DFT results

hexagonal NbSe2 (0001) with a hexagonal MgB2 (0001) overlayer by r2SCAN+rVV10 -> interface separation energy 1.99 J/m2, minimum atom–atom distance between film and substrate 2.46 Å, contact potential -1.47 eV
monolayer HfS2 on Ir(111) by r2SCAN+rVV10 -> unrelaxed work of separation W_sep 1.25 J/m2, interlayer distance 2.21 Å, WF of the contact 5.60 eV, vacuum level shift on adding the 2D layer -0.358 eV